Computed values

Q: What does TASK give for Sb_Cd in Mg2CdZnTe4 (space group I-42m, tetragonal) (substituted fraction x = 1/4) (remark: doubtful)?
A: The total spin magnetic moment of the cell is 1.007 Bohr magnetons.

Q: What does BEEF-vdW give for a vanadium substitutional on tungsten in RbInW2O8 (space group P-3m1, trigonal) (substituted fraction x = 1/6)?
A: The total spin magnetic moment of the cell is 1 Bohr magnetons and the maximum local spin moment is 0.414 Bohr magnetons.